DFT results

Compound, System, Functional, Remark, log10 of the rate constant in s⁻¹ for reaction from the adsorbed state at 25 °C, log10 of the rate constant in s⁻¹ for reaction from the adsorbed state at 250 °C, log10 of the rate constant in s⁻¹ for reaction from the adsorbed state at 600 °C
α-cristobalite SiO2(101) with 4.9 single silanols per nm², "etch step (*O)SiF(CH3)2 + HF(g) + NH3(g) → *OH + NH3(g) + SiF2(CH3)2(g) (HF breaking the last Si-O back bond, with NH3 as the proton's relay), 1.63 nm² cell", transition-state theory on HSE06-D3(BJ)//r2SCAN+rVV10, r2SCAN+rVV10 missed its lab check on barriers; a barrierless path may exist; a higher saddle may lie on the way; a proton is already shared or passed in the adsorbed state; the products lie above the transition state, -3.5, 3.6, 7.4